Calculations on D022-TiGa3 (I4/mmm) with LAK (remark: not checked against measurements) yield an AFS (sum of spin-up and spin-down) of 21.3 Å⁻², a Fermi velocity averaged over the Fermi surface of 7.05 ×10⁵ m/s and an electronic density of states at the Fermi energy, N(EF) of 0.312 states/(eV atom).
With TASK, we obtain for tantalum monoboride (TaB) (Cmcm) (remark: not checked against measurements) an AFS (sum of spin-up and spin-down) of 20.8 Å⁻², a Fermi velocity averaged over the Fermi surface of 8.28 ×10⁵ m/s and an electronic density of states at the Fermi energy, N(EF) of 0.186 states/(eV atom).
With RPBE, we obtain for hcp osmium (remark: not checked against measurements) an AFS (sum of spin-up and spin-down) of 53.9 Å⁻², a Fermi velocity averaged over the Fermi surface of 7.89 ×10⁵ m/s and an electronic density of states at the Fermi energy, N(EF) of 0.624 states/(eV atom).
With r2SCAN meta-GGA, we obtain for PtPb (P6₃/mmc) (remark: not checked against measurements) an AFS (sum of spin-up and spin-down) of 30.0 Å⁻², a Fermi velocity averaged over the Fermi surface of 9.69 ×10⁵ m/s and an electronic density of states at the Fermi energy, N(EF) of 0.489 states/(eV atom).
With r2SCAN meta-GGA, we obtain for Ca2MgPt2 (Immm) (remark: not checked against measurements) an AFS (sum of spin-up and spin-down) of 20.8 Å⁻², a Fermi velocity averaged over the Fermi surface of 7.59 ×10⁵ m/s and an electronic density of states at the Fermi energy, N(EF) of 0.411 states/(eV atom).
With TASK, we obtain for ReBe2 (P63/mmc) (remark: not checked against measurements) an AFS (sum of spin-up and spin-down) of 32.1 Å⁻², a Fermi velocity averaged over the Fermi surface of 6.79 ×10⁵ m/s and an electronic density of states at the Fermi energy, N(EF) of 0.316 states/(eV atom).
Calculations on W (Im-3m) with TASK (remark: not checked against measurements) yield an AFS (sum of spin-up and spin-down) of 33.5 Å⁻², a Fermi velocity averaged over the Fermi surface of 10.8 ×10⁵ m/s and an electronic density of states at the Fermi energy, N(EF) of 0.341 states/(eV atom).
With RPBE, we obtain for Nb₃Be₂ (P4/mbm) (remark: not checked against measurements) an AFS (sum of spin-up and spin-down) of 32.0 Å⁻², a Fermi velocity averaged over the Fermi surface of 3.57 ×10⁵ m/s and an electronic density of states at the Fermi energy, N(EF) of 0.907 states/(eV atom).
With r2SCAN meta-GGA, we obtain for PtAg3 (Pm-3m) (remark: not checked against measurements) an AFS (sum of spin-up and spin-down) of 29.2 Å⁻², a Fermi velocity averaged over the Fermi surface of 10.9 ×10⁵ m/s and an electronic density of states at the Fermi energy, N(EF) of 0.311 states/(eV atom).
Calculations on hcp Ru (P63/mmc) with RPBE (remark: not checked against measurements) yield an AFS (sum of spin-up and spin-down) of 65.0 Å⁻², a Fermi velocity averaged over the Fermi surface of 7.01 ×10⁵ m/s and an electronic density of states at the Fermi energy, N(EF) of 0.847 states/(eV atom).
Calculations on bcc magnesium metal with r2SCAN meta-GGA (remark: not checked against measurements; the lattice has imaginary phonons at 295 K in one or more functionals) yield an AFS (sum of spin-up and spin-down) of 33.6 Å⁻², a Fermi velocity averaged over the Fermi surface of 12.7 ×10⁵ m/s and an electronic density of states at the Fermi energy, N(EF) of 0.387 states/(eV atom).
Calculations on MnP-type platinum monosilicide with TASK (remark: not checked against measurements; the lattice has imaginary phonons at 295 K in one or more functionals) yield an AFS (sum of spin-up and spin-down) of 18.6 Å⁻², a Fermi velocity averaged over the Fermi surface of 8.91 ×10⁵ m/s and an electronic density of states at the Fermi energy, N(EF) of 0.214 states/(eV atom).
Calculations on C49 zirconium disilicide with r2SCAN + spin-orbit coupling (remark: not checked against measurements) yield an AFS (sum of spin-up and spin-down) of 12.6 Å⁻², a Fermi velocity averaged over the Fermi surface of 6.84 ×10⁵ m/s and an electronic density of states at the Fermi energy, N(EF) of 0.206 states/(eV atom).
With DFT (PBEsol), we obtain for C49 hafnium disilicide (remark: not checked against measurements) an AFS (sum of spin-up and spin-down) of 13.5 Å⁻², a Fermi velocity averaged over the Fermi surface of 6.82 ×10⁵ m/s and an electronic density of states at the Fermi energy, N(EF) of 0.214 states/(eV atom).
With RPBE, we obtain for D019 MoRh₃ (P6₃/mmc) (remark: not checked against measurements) an AFS (sum of spin-up and spin-down) of 33.1 Å⁻², a Fermi velocity averaged over the Fermi surface of 4.05 ×10⁵ m/s and an electronic density of states at the Fermi energy, N(EF) of 0.915 states/(eV atom).
With DFT (PBEsol), we obtain for LuSi (Cmcm) (remark: not checked against measurements) an AFS (sum of spin-up and spin-down) of 19.7 Å⁻², a Fermi velocity averaged over the Fermi surface of 5.51 ×10⁵ m/s and an electronic density of states at the Fermi energy, N(EF) of 0.451 states/(eV atom).
Calculations on ScRu₃C (Pm-3m) with TASK (remark: not checked against measurements) yield an AFS (sum of spin-up and spin-down) of 24.7 Å⁻², a Fermi velocity averaged over the Fermi surface of 5.04 ×10⁵ m/s and an electronic density of states at the Fermi energy, N(EF) of 0.495 states/(eV atom).
With LAK, we obtain for Ti₂AlN MAX phase (remark: not checked against measurements) an AFS (sum of spin-up and spin-down) of 22.5 Å⁻², a Fermi velocity averaged over the Fermi surface of 4.55 ×10⁵ m/s and an electronic density of states at the Fermi energy, N(EF) of 0.437 states/(eV atom).
With LAK, we obtain for LuRh3B2 (P6/mmm) (remark: not checked against measurements) an AFS (sum of spin-up and spin-down) of 24.3 Å⁻², a Fermi velocity averaged over the Fermi surface of 6.16 ×10⁵ m/s and an electronic density of states at the Fermi energy, N(EF) of 0.352 states/(eV atom).
Calculations on Li₂MgIn (Fm-3m) with HSE06 hybrid DFT (remark: not checked against measurements) yield an AFS (sum of spin-up and spin-down) of 26.4 Å⁻², a Fermi velocity averaged over the Fermi surface of 11.5 ×10⁵ m/s and an electronic density of states at the Fermi energy, N(EF) of 0.269 states/(eV atom).
With LAK, we obtain for CaCu5-type YCu₅ (remark: not checked against measurements) an AFS (sum of spin-up and spin-down) of 31.8 Å⁻², a Fermi velocity averaged over the Fermi surface of 7.13 ×10⁵ m/s and an electronic density of states at the Fermi energy, N(EF) of 0.436 states/(eV atom).
Calculations on B2 nickel monoaluminide (Pm-3m) with DFT (PBEsol) (remark: not checked against measurements) yield an AFS (sum of spin-up and spin-down) of 42.2 Å⁻², a Fermi velocity averaged over the Fermi surface of 7.73 ×10⁵ m/s and an electronic density of states at the Fermi energy, N(EF) of 0.405 states/(eV atom).
With RPBE, we obtain for niobium metal (Nb) (remark: not checked against measurements) an AFS (sum of spin-up and spin-down) of 76.1 Å⁻², a Fermi velocity averaged over the Fermi surface of 6.50 ×10⁵ m/s and an electronic density of states at the Fermi energy, N(EF) of 1.52 states/(eV atom).
With r2SCAN meta-GGA, we obtain for breithauptite (nickel monoantimonide) (P6₃/mmc) (remark: not checked against measurements) an AFS (sum of spin-up and spin-down) of 30.3 Å⁻², a Fermi velocity averaged over the Fermi surface of 8.52 ×10⁵ m/s and an electronic density of states at the Fermi energy, N(EF) of 0.413 states/(eV atom).
Calculations on Li₂AgIn (F-43m) with LAK (remark: not checked against measurements) yield an AFS (sum of spin-up and spin-down) of 31.6 Å⁻², a Fermi velocity averaged over the Fermi surface of 11.7 ×10⁵ m/s and an electronic density of states at the Fermi energy, N(EF) of 0.303 states/(eV atom).
With LAK, we obtain for B2 PdCu (Pm-3m) (remark: not checked against measurements) an AFS (sum of spin-up and spin-down) of 27.8 Å⁻², a Fermi velocity averaged over the Fermi surface of 8.19 ×10⁵ m/s and an electronic density of states at the Fermi energy, N(EF) of 0.412 states/(eV atom).
With HSE06 hybrid DFT, we obtain for SrAu₅ (P6/mmm) (remark: not checked against measurements) an AFS (sum of spin-up and spin-down) of 23.4 Å⁻², a Fermi velocity averaged over the Fermi surface of 11.5 ×10⁵ m/s and an electronic density of states at the Fermi energy, N(EF) of 0.289 states/(eV atom).
With RPBE, we obtain for ordered PtCd₀.₅Zn₀.₅ (P4/mmm) (remark: not checked against measurements) an AFS (sum of spin-up and spin-down) of 25.3 Å⁻², a Fermi velocity averaged over the Fermi surface of 11.3 ×10⁵ m/s and an electronic density of states at the Fermi energy, N(EF) of 0.255 states/(eV atom).
Calculations on CaNi2P2 (I4/mmm) with TASK (remark: not checked against measurements) yield an AFS (sum of spin-up and spin-down) of 24.9 Å⁻², a Fermi velocity averaged over the Fermi surface of 5.65 ×10⁵ m/s and an electronic density of states at the Fermi energy, N(EF) of 0.396 states/(eV atom).
Calculations on SrAg₅ (P6/mmm) with LAK (remark: not checked against measurements) yield an AFS (sum of spin-up and spin-down) of 26.7 Å⁻², a Fermi velocity averaged over the Fermi surface of 10.2 ×10⁵ m/s and an electronic density of states at the Fermi energy, N(EF) of 0.371 states/(eV atom).
Calculations on B19 MoRh (Pmma) with r2SCAN + spin-orbit coupling (remark: not checked against measurements; the lattice has imaginary phonons at 295 K in one or more functionals) yield an AFS (sum of spin-up and spin-down) of 47.3 Å⁻², a Fermi velocity averaged over the Fermi surface of 6.26 ×10⁵ m/s and an electronic density of states at the Fermi energy, N(EF) of 0.733 states/(eV atom).
Calculations on ScCu₂ (I4/mmm) with RPBE (remark: not checked against measurements) yield an AFS (sum of spin-up and spin-down) of 21.6 Å⁻², a Fermi velocity averaged over the Fermi surface of 5.83 ×10⁵ m/s and an electronic density of states at the Fermi energy, N(EF) of 0.414 states/(eV atom).